rutile SnO2 (P42/mnm), Tc on Sn's site, in its lowest form at each charge; DFT (r2SCAN) (remark: the supercell may bias an open shell's anisotropy; not checked against measurements); P<sub>min</sub> (q = +1, E<sub>F</sub> at VBM), lowest principal value of the elastic dipole tensor P<sub>ij</sub> (P > 0 for expansion): -8.2 eV; middle principal elastic dipole moment at charge +1, Fermi level at VBM (sign convention: positive expands the crystal): -5.7 eV; highest principal component of the elastic dipole tensor, P<sub>max</sub> (charge state +1, Fermi level at the valence band maximum, positive for expansion of the host): -3.6 eV
bilayer of GaSe-type GaInSe2 (Se-In-Ga-Se from the bottom) on GaSe-type GaInSe2 (Se-Ga-In-Se from the bottom) in AbbA BaaB stacking, sites labeled bottom to top, uppercase for anions and lowercase for cations; optB86b-vdW (remark: not checked against measurements; sensitive to the choice of valence shells); interlayer gap Δz between the interfacial atomic planes: 3.118 Å